DFT results

formula	case	method	remark	result
an O vacancy with added H and F near the interface of amorphous SiO2 on amorphous InGaZnO4 (model 2)	1.7 Å into the amorphous SiO2 from interface 1	HSE06	one site in one model; the defect moves or rebonds away from this site	net spin magnetic moment in charge state +2 0.00 μ_B
an N vacancy near the interface of h-BN on monolayer MoS2	5.1 Å into the h-BN from interface 2, at a site bonded to 3 B	HSE06+D3(BJ)	one site in one model	net spin magnetic moment in charge state +1 0.00 μ_B; closest B–B distance across the vacancy at charge +1 2.47 Å